Calculated properties

formula; space group; system; theory; remark; result
bilayer of a-Al₂O₃ on top of a-In₃GaZn₂O₈; -; "O atom (bonded to 1 H at 0.98 Å, 1 Zn at 1.95 Å and 1 In at 2.15 Å; bonded to the added H; 1.5 Å into the amorphous In3GaZn2O8 from the interface) at an O vacancy with added 2 H (charge +3; spin moment 1 μB; 1.9 Å into the amorphous In3GaZn2O8 from the interface) in a stack"; r2SCAN ΔSCF on HSE06 geometries; "atoms' shifts narrowly missed their lab check; one small model of the interface; the mean of any spin-split line; includes a wider rearrangement of the stack; the passivant doesn't stay bonded at the defect"; O 1s CLS vs. the same atom with the defect absent 2.32 eV
the reaction Ti(NH2)Br2* → Ti(NH)Br2* + H* on N/Ti-terminated TiN(100); -; -; harmonic transition-state theory on optB88-vdW//rev-vdW-DF2; the same calculation in rev-vdW-DF2 missed its lab check on barriers; "log10 k_f(200 °C) in s⁻¹ 3.2; log10 k_f(300 °C) in s⁻¹ 4.9; log10 k_f(400 °C) in s⁻¹ 6.0; base-10 logarithm of the per-site reverse rate constant in s⁻¹ at 300 °C and unit coverages 6.1"
BN; F-43m; As on N's site, charge +2, no free-carrier scattering, 1e20 defects/cm³; HSE06 (partly with r2SCAN force constants) + T-matrix and Boltzmann transport; "the same calculation in r2SCAN missed its lab check on dopants that give free carriers; rough, as its electronic state depends on the k-points; the force constants are rough"; "mean inverse phonon lifetime at 3 THz from the defect mass difference alone 0.61 ns⁻¹; mean inverse phonon lifetime at 4 THz from the defect mass difference alone 2.4 ns⁻¹; mean inverse phonon lifetime at 6 THz from the defect mass difference alone 24 ns⁻¹; mean inverse phonon lifetime at 8 THz from the defect mass difference alone 260 ns⁻¹; mean inverse phonon lifetime at 12 THz from the defect mass difference alone 150 ns⁻¹; mean inverse phonon lifetime at 16 THz from the defect mass difference alone 72 ns⁻¹"
W; Pm3̄n, No. 223; O–vacancy complex, the lowest of the inequivalent W sites, O next to 4 W; r2SCAN; not checked against measurements; "vacancy trapping energy of interstitial oxygen neglecting zero-point energy (positive when trapping is favorable) 1.74 eV; E_b of interstitial O to the vacancy (with ZPE, E_b > 0 for attraction) 1.77 eV"